r²SCAN molecular dynamics gives the recoil ejection of SiCl from the surface of Si(111), with one H on each top Si atom, then modified (H replaced by Cl: 2.6 per nm²) (kick along the outward normal to the group SiCl as a whole, which has 3 Si-Si bonds to the surface and whose Si lies 2.08 Å below the highest atom, 1.15 nm² cell at 0 K, one trajectory after a recoil of 9.603 eV) a magnetic moment within the SiCl's atomic spheres (at 9.69 fs) of 0.00 μB, a magnetic moment within the SiCl's atomic spheres (at 20.19 fs) of 0.00 μB, a magnetic moment within the SiCl's atomic spheres (at 33.98 fs) of 0.00 μB, a magnetic moment within the SiCl's atomic spheres (at 49.37 fs) of 0.16 μB, a magnetic moment within the SiCl's atomic spheres (at 69.17 fs) of 0.12 μB and a magnetic moment within the SiCl's atomic spheres (at 93.37 fs) of 0.23 μB.